Relaxed structures from a DFT study of interstitial O near the interface of amorphous Al2O3 on amorphous InGa3Zn2O8

They can include metastable forms and reference structures, such as a clean host or a free molecule. Learned potentials proposed many of the starting structures, and made any amorphous part.

A periodic cell (Al104Ga60In20O317Zn40, charge -1, net moment 1 μB), relaxed in HSE06:
541
Lattice="11 11 0 -11 11 0 0 0 25.3497" pbc="T T T"
Ga -2.635 3.914 0.221
O -3.14 9.349 0.232
O 7.86 9.366 0.212
Ga -2.633 14.932 0.208
O 0.276 9.885 0.277
O 0.28 20.901 0.258
In 2.533 3.884 0.391
In 2.523 14.897 0.406
O -5.401 7.181 0.683
O 5.61 7.184 0.707
Zn -3.475 11.295 0.696
Zn 7.538 11.32 0.668
Zn -7.415 11.671 0.667
Zn 3.595 11.666 0.67
Ga -1.42 9.064 0.934
Ga -5.465 16.233 0.943
Ga -1.417 20.091 0.898
Ga 3.423 7.323 0.997
Ga 5.541 16.236 0.963
Ga 3.457 18.331 0.975
O -2.064 5.475 1.137
O 3.679 5.454 1.111
O -2.055 16.484 1.131
O 3.683 16.462 1.113
In -0.037 6.175 1.236
O 1.5 7.7 1.181
O -5.229 14.168 1.188
O 5.79 14.192 1.196
In -0.027 17.189 1.207
O 1.515 18.712 1.164
O -2 2.843 1.598
O -2.03 13.85 1.582
Zn -0.086 13.86 1.634
O 0.345 0.991 1.74
Zn -0.049 2.884 1.654
O -7.712 10.092 1.72
O 3.284 10.105 1.745
O 0.332 11.978 1.728
O -8.043 13.294 1.67
O 2.973 13.295 1.659
Zn -9.563 9.693 1.87
Zn 1.439 9.682 1.891
O -2.02 10.519 2.146
O 8.988 10.556 2.111
O 6.282 11.373 2.149
O -4.727 11.331 2.198
O -1.124 7.775 2.337
O 0.738 15.466 2.285
O -1.141 18.802 2.287
O 0.726 4.492 2.371
Ga -4.971 13.082 2.609
Ga 6.051 13.106 2.616
O -5.014 5.513 2.798
Zn -2.714 6.359 2.774
O -7.055 7.796 2.756
O 3.918 7.801 2.76
O -5.026 16.502 2.778
Zn -2.704 17.406 2.75
O -3.744 7.961 3.121
O 7.243 7.995 3.072
Ga -0.709 11.366 3.135
Ga 10.277 11.395 3.139
Zn -2.262 3.6 3.316
Ga 5.609 7.284 3.308
Zn -2.331 14.661 3.262
Ga -5.386 7.28 3.393
Ga -7.139 9.832 3.43
In 7.287 10.012 3.398
Ga 2.831 13.015 3.443
Ga 3.847 9.867 3.466
In -3.713 9.974 3.462
Ga -8.183 13.009 3.458
O 0.38 9.827 3.6
O 0.366 20.836 3.564
O 0.906 17.72 3.85
O -3.727 13.439 3.914
O 7.289 13.417 3.948
O -6.36 13.53 3.854
O 4.656 13.538 3.854
Zn -6.239 15.565 3.902
Zn 4.778 15.581 3.942
Ga -0.308 19.087 3.915
O 0.971 6.746 3.952
Ga -0.292 8.072 3.973
Ga 1.229 15.796 4.022
Ga 1.271 4.824 4.104
O -8.1 11.332 4.108
O 2.864 11.354 4.122
O -1.011 1.829 4.324
O -2.303 5.194 4.316
O 5.448 9.775 4.337
O -1.027 12.811 4.274
O -2.345 16.228 4.288
Zn 2.768 18.1 4.256
Zn 2.826 7.165 4.37
O -5.58 9.645 4.369
O 1.725 13.933 4.536
O 1.771 2.953 4.591
O 3.055 16.189 4.576
O 3.109 5.22 4.691
O 8.606 10.64 4.91
O -8.054 8.869 4.99
O -2.404 10.653 4.951
O 5.164 7.228 5.138
O 3.04 8.943 5.059
Zn -9.378 10.317 5.073
Zn 1.634 10.312 5.131
O -5.86 7.125 5.208
Ga -2.739 12.495 5.192
Ga 8.275 12.474 5.247
O -0.994 8.013 5.644
Ga -5.58 13.431 5.579
Ga 5.463 13.416 5.569
O -5.138 15.23 5.62
O 5.901 15.232 5.647
O -1.046 18.983 5.564
O 0.434 15.669 5.733
O 0.517 4.691 5.837
Zn -0.355 13.877 5.85
Zn -0.307 2.91 5.968
Ga -6.424 8.765 5.97
Ga 4.798 8.911 5.977
O -4.414 12.112 6.068
O 6.622 12.133 6.135
In -3.198 4.949 6.207
In -3.239 15.946 6.186
Zn 4.77 5.874 6.387
O -2.305 13.834 6.483
In 2.357 14.857 6.459
Zn 4.77 16.787 6.539
Zn -0.322 17.296 6.504
O -2.244 2.799 6.56
In 2.423 3.865 6.574
Zn -0.256 6.339 6.59
In 8.881 9.402 6.597
O 0.58 21.311 6.62
In -1.891 9.578 6.708
O 0.571 10.298 6.687
O 3.999 13.48 6.7
O -6.99 13.415 6.768
O 6.85 9.044 7.022
O -6.499 10.372 6.958
O 4.582 10.511 6.988
O -3.906 9.157 7.249
Ga -4.742 10.781 7.342
O 0.905 13.469 7.428
O -1.873 16.734 7.437
O 1.155 18.106 7.438
O -1.812 5.681 7.472
O 1.296 7.087 7.517
Ga 6.378 10.829 7.54
O 1.01 2.537 7.557
O 3.364 16.161 7.647
O -4.716 16.99 7.625
O 3.617 5.121 7.737
O -4.693 5.902 7.743
Zn -9.549 11.643 7.684
Ga 0.735 19.81 7.711
O -6.787 7.985 7.784
O 4.208 8.081 7.803
Ga 0.856 8.785 7.804
Zn 1.492 11.608 7.769
O 8.398 11.058 8.021
O -2.114 11.271 8.067
Ga 4.418 13.009 8.409
O -1.034 19.915 8.438
O -0.885 8.907 8.514
Ga -6.613 12.858 8.479
In -2.982 13.189 8.483
In 8.087 13.204 8.542
Ga 3.877 9.838 8.601
Zn 2.712 17.736 8.623
Zn 2.876 6.736 8.705
Ga -7.18 9.748 8.655
O -4.903 12.125 8.669
O 6.095 12.321 8.728
In -4.838 7.803 8.796
In 6.139 7.793 8.761
O -8.989 9.341 8.888
O 2.053 9.609 8.882
O -7.899 11.639 8.872
O 3.145 11.82 8.886
Ga -5.558 15.827 8.911
O -3.883 14.976 9.045
O 0.035 0.596 9.213
Ga 0.358 13.745 9.208
Ga 5.686 15.823 9.182
Zn -2.23 16.099 9.203
O -3.697 3.98 9.313
Zn -1.999 5.034 9.261
Ga 0.524 2.597 9.456
O 5.583 9.813 9.488
O -1.366 14.21 9.518
O -1.235 3.119 9.568
O -5.557 9.666 9.609
Ga 9.453 10.769 9.625
O -6.492 14.297 9.611
O 4.494 14.4 9.619
O 0.272 11.888 9.711
Ga -1.371 10.925 9.765
O 1.596 14.952 9.844
O 1.685 4.045 9.901
Ga -1.508 7.941 9.949
Ga -1.521 18.879 9.904
O -6.032 6.285 10.048
O 4.884 6.317 9.95
O -3.232 7.402 10.026
O -3.242 18.306 9.952
Zn -9.339 10.785 10.236
O -0.941 17.214 10.322
O -0.903 6.274 10.363
Zn 1.97 11.114 10.368
Zn -4.671 11.172 10.528
O -2.762 11.991 10.537
O 8.237 11.975 10.514
O 2.115 7.011 10.641
Zn 6.286 11.338 10.557
O 2.105 17.908 10.629
Ga 3.092 14.396 10.816
Ga 3.187 3.516 10.857
O 1.31 1.569 10.952
O -1.18 9.496 11.021
O -1.22 20.428 10.976
In 0.781 5.472 11.204
In 0.731 16.414 11.168
O -8.076 9.81 11.303
O 3.022 9.852 11.332
O 2.47 12.807 11.552
In -1.869 2.588 11.682
Zn -3.15 6.321 11.742
In -1.868 13.574 11.662
Ga 4.48 6.475 11.764
Zn -3.155 17.315 11.751
Ga 4.479 17.374 11.818
Ga 2.219 8.351 11.929
Ga 2.214 19.272 11.906
O -0.122 3.686 12.012
O -0.038 14.543 11.996
O 3.626 4.85 12.053
O -5.555 11.886 12.067
O 5.334 12.063 12.082
O -7.977 13.167 12.079
O 3.566 15.686 12.057
O -2.828 4.464 12.173
O -2.792 15.452 12.151
O 6.114 6.996 12.39
Zn -7.342 11.222 12.406
O -4.891 6.904 12.483
Zn 3.7 11.188 12.552
Ga 1.079 1.569 12.819
O -0.679 12.104 12.848
Ga 1.099 12.579 12.832
Ga -1.135 20.102 12.847
O -0.746 1.153 12.906
Ga -1.126 9.112 12.872
O 3.538 7.564 12.995
O -2.455 7.83 12.995
O 0.662 8.362 13.033
O 3.507 18.475 12.995
O -2.476 18.835 12.985
O 0.637 19.321 12.994
O 0.684 5.678 13.332
O 0.609 16.649 13.282
Ga -4.8 12.822 13.4
Ga 6.18 12.898 13.444
O -9.039 11.082 13.484
O 2 11.101 13.534
Ga -4.209 8.232 13.595
Ga 6.777 8.274 13.565
O -2.953 13.105 13.621
O 8.007 13.156 13.647
Al 0.036 4.104 13.716
Zn 4.103 4.107 13.733
O -5.008 14.633 13.666
O 5.969 14.7 13.722
Al 0.053 15.059 13.709
O -4.348 10.016 13.838
O 6.586 10.063 13.798
Al -3.184 15.07 13.833
Zn 4.095 15.155 13.797
Al -3.186 4.106 13.858
O 1.212 2.865 14.095
O 1.304 13.879 14.084
Al 0.744 7.092 14.314
Al 0.704 18.058 14.277
O 9.718 10.025 14.436
O -1.26 10.036 14.458
O -1.46 4.079 14.643
Ga -1.539 11.952 14.597
Ga 9.454 11.963 14.614
O -1.456 15.032 14.608
O -3.494 5.617 14.832
Al -7.249 7.513 14.849
Al 3.78 7.521 14.829
O -3.495 16.598 14.788
O 4.232 5.716 15.007
O 4.217 16.722 15.045
O -5.209 7.622 15.13
O 5.796 7.624 15.095
O -7.609 9.317 15.089
O 3.408 9.327 15.111
Al -8.968 10.498 15.118
O -5.454 12.352 15.123
O 5.52 12.373 15.141
Al 2.045 10.495 15.166
O 2.138 6.824 15.297
Al -4.485 10.845 15.347
Al 6.498 10.864 15.334
O 2.097 17.792 15.261
O -0.656 18.284 15.336
O -0.632 7.296 15.36
O 3.318 3.437 15.483
O 3.31 14.446 15.526
Al -5.107 16.791 15.622
Al -5.112 5.805 15.654
Al -2.192 6.496 15.745
Al -2.221 17.498 15.732
Al 1.46 2.532 15.847
O -0.455 1.922 15.945
Al 2.6 5.142 15.882
O -2.895 11.386 15.934
O 8.088 11.398 15.923
O -0.431 12.92 15.898
Al 1.475 13.532 15.859
Al 2.567 16.144 15.899
Al -1.021 20 15.939
Al -1.012 9.008 15.966
O 0.722 9.669 16.049
O -8.692 11.977 16.03
O 0.711 20.666 16.023
O 0.904 4.306 16.144
O -2.695 8.217 16.106
O 2.323 11.983 16.056
Al -6.176 13.701 16.147
O 0.876 15.296 16.12
O -2.71 19.222 16.086
Al 4.819 13.719 16.187
Al -1.14 3.586 16.421
Al -1.123 14.582 16.402
O -5.224 9.811 16.542
O 5.783 9.817 16.526
O -5.139 15.128 16.473
O 5.848 15.144 16.512
Al 6.618 8.217 16.743
Al -6.895 9.382 16.727
Al 4.118 9.382 16.748
Al -4.366 8.222 16.758
O -1.956 16.193 16.932
O -2.852 2.897 16.977
O -1.956 5.204 16.964
O -6.921 7.67 16.999
O 4.136 7.674 17.028
O -2.834 13.885 16.963
O -4.268 6.385 17.208
O -4.256 17.376 17.171
Al -3.627 4.446 17.384
Al -3.622 15.429 17.359
Al -2.939 12.229 17.492
Al 8.053 12.234 17.491
O 2.733 5.33 17.626
O -8.05 10.222 17.633
O 2.959 10.222 17.648
O -6.601 12.954 17.649
O 2.698 16.333 17.636
O 4.392 12.96 17.678
O 1.634 2.541 17.806
Al 1.214 9.636 17.779
O 1.629 13.548 17.816
Al 1.202 20.642 17.753
Al -8.231 12.044 17.907
Al 2.768 12.045 17.931
O -0.721 9.128 18.102
O -0.736 20.129 18.088
O -0.606 3.482 18.229
Al 1.262 4.367 18.21
Al 2.966 7 18.157
O 1.499 7.975 18.241
O -0.606 14.478 18.224
Al 1.248 15.363 18.239
Al 2.939 18.005 18.158
O 1.478 18.982 18.233
O -4.367 11.629 18.337
O 6.625 11.627 18.335
Al 0.019 1.821 18.544
O -4.063 8.548 18.482
O 6.923 8.54 18.468
O -1.539 11.832 18.495
O 9.449 11.836 18.496
O 0.21 5.758 18.57
O -10.033 11.208 18.592
O 0.98 11.212 18.604
Al 0.021 12.821 18.563
O 0.197 16.758 18.57
Al -3.666 17.841 18.932
Al -0.167 18.455 18.947
Al -1.435 5.08 18.962
Al -3.656 6.846 18.953
Al -0.151 7.449 18.958
Al -1.447 16.078 18.952
O -3.403 4.802 19.105
O -1.911 6.885 19.106
O -3.409 15.797 19.08
O -1.923 17.882 19.085
Al -5.771 12.562 19.201
Al 5.23 12.562 19.219
Al -1.439 10.262 19.344
Al 9.557 10.264 19.335
Al -4.529 10.073 19.4
Al 6.471 10.071 19.39
O -6.19 9.37 19.641
O 4.815 9.37 19.653
O -7.5 11.944 19.656
O 3.497 11.941 19.677
O 3.558 6.828 19.791
O 3.55 17.828 19.782
O 1.953 4.273 20.027
O 1.946 15.271 20.035
O -4.952 6.455 20.106
O 6.053 6.453 20.1
O -4.945 13.921 20.124
O 6.054 13.923 20.13
O -2.934 10.097 20.223
O 8.061 10.084 20.215
O 0.561 1.896 20.261
O 0.56 12.894 20.274
Al -9.931 11.154 20.476
Al 1.076 11.151 20.488
Al -4.769 15.71 20.521
Al 6.231 15.713 20.527
Al -6.006 7.849 20.633
Al 4.999 7.847 20.643
O 2.195 9.746 20.596
O -8.807 9.753 20.588
O -5.186 11.476 20.622
O 5.821 11.476 20.628
O -1.122 4.717 20.683
O 0.288 7.5 20.677
Al -7.135 10.481 20.666
Al 3.867 10.475 20.68
O -1.135 15.716 20.672
O 0.276 18.506 20.666
Al 3.022 5.494 20.788
O -0.466 10.319 20.778
Al 3.018 16.498 20.789
O -0.473 21.323 20.773
Al 1.4 3.062 21.206
Al 1.398 14.062 21.218
O 4.45 4.601 21.373
O 4.442 15.6 21.371
Al 0.147 5.829 21.531
Al 1.826 8.148 21.532
Al -4.336 12.832 21.471
Al 6.663 12.836 21.478
Al 0.134 16.835 21.519
Al 1.82 19.155 21.52
O -4.661 8.621 21.587
O 6.343 8.612 21.604
O 1.904 6.254 21.919
O -7.32 8.222 21.88
O 3.685 8.223 21.893
Al -3.293 9.582 21.883
Al 7.705 9.589 21.882
O 1.891 17.259 21.909
O -3.728 4.885 22.033
O -2.662 13.35 21.973
O 8.339 13.358 21.967
O -3.732 15.881 22.03
Al -2.041 4.228 22.143
Al -2.041 15.228 22.14
O -8.233 13.452 22.228
O 2.76 13.457 22.243
O -9.907 11.393 22.275
O 1.098 11.386 22.284
O 0.521 3.994 22.387
O 0.5 14.995 22.378
O -6.998 10.945 22.471
O 4.005 10.948 22.478
Al -0.282 10.167 22.592
Al -6.785 14.385 22.639
Al 4.21 14.394 22.647
Al -0.283 21.176 22.587
O -1.814 9.053 22.715
O -1.815 20.065 22.714
O -1.116 6.035 22.773
O -3.8 11.098 22.847
O -5.294 13.453 22.835
O 5.706 13.468 22.837
O -1.133 17.042 22.753
O 7.202 11.11 22.85
O 0.901 8.814 23.04
Al -8.436 11.832 23.027
Al 2.566 11.832 23.039
O 0.905 19.825 23.026
Al -4.351 5.769 23.442
O -5.915 6.403 23.395
O 5.085 6.405 23.423
Al -4.349 16.772 23.439
Al -1.67 7.473 23.544
Al -6.706 7.919 23.472
Al 4.288 7.921 23.49
Al -5.535 10.811 23.503
Al 5.467 10.815 23.51
Al -2.477 12.354 23.455
Al 8.531 12.378 23.453
Al -1.673 18.479 23.532
O -1.673 3.769 23.934
O -0.976 11.467 23.868
O 10.025 11.485 23.87
O -1.677 14.78 23.932
O -3.343 7.113 24.024
O -3.342 18.115 24.028
Al 0.091 3.972 24.055
O -5.535 9.151 24.128
O 5.458 9.156 24.141
Al 0.092 14.962 24.051
O -6.896 14.475 24.4
O 4.1 14.485 24.407
O 2.959 8.02 24.645
O 2.968 19.026 24.627
O -8.847 11.567 24.684
O 2.155 11.55 24.692
O -4.308 4.588 24.826
Al 1.125 8.383 24.782
Al -5.239 13.584 24.757
Al 5.758 13.606 24.759
O -4.309 15.586 24.826
Al 1.137 19.39 24.766
O -5.827 11.855 24.894
O 5.176 11.872 24.889
O -3.421 12.901 24.858
O 7.585 12.931 24.855
O 0.968 5.144 25.018
O -0.666 7.7 24.991
Al -4.351 8.19 25.046
O 0.972 16.147 24.988
O -0.654 18.71 24.968
O 0.564 2.598 25.063
Al 6.648 8.193 25.051
O 0.555 13.583 25.05
Al 0.442 0.757 25.213
Al 0.442 11.741 25.212
